Simulation summary

CaHf2ZrN4 (space group P2/m); r2SCAN meta-GGA; volume 12.2 Å³ per atom
Li2SnBr6 (space group P42/mnm, tetragonal); HSE06 hybrid DFT; calculated least direct gap 2.33 eV; calculated band gap with spin-orbit coupling 2.30 eV